Ga4Al4P7As [P1], neutral Al-on-Ga antisite (site 2 of 4), 32-atom cell, from the pure elements by PBEsol -> E<sub>form</sub> -0.36 eV
Bi<sub>3</sub>In<sub>4</sub>Au<sub>4</sub>Sb [Cm], V<sub>Au</sub> (q = 0) center (next to 4 Bi, 3 In and 1 Sb), 36-atom supercell, referenced to the pure elements by HSE06 (remark: doubtful: it includes the strain energy of another functional's geometry) -> E<sub>form</sub> 0.45 eV